Simulation summary

According to a learned potential (on structures that it relaxed and DFT didn't), KNaZnP₂O₇ (space group No. 14) (ion: Na, by: vacancy, directions: 1) has an E_m(V_Na) along the lowest-barrier path (MLIP) of 1.50 eV.